| Compound | Symmetry | Case | Functional | Result |
|---|---|---|---|---|
| strontium titanium oxide Sr4Ti3O10 | I4/mmm, #139 | Si at an interstitial site | DFT-r2SCAN | volume that one added Si atom takes up 27.4 Å³; change of the cell's net moment with one Si atom added 0.77 μB |
| lithium iron oxide Li8Fe4O11 | P1, #1 | - | DFT-r2SCAN | formation energy -1.9 eV per atom |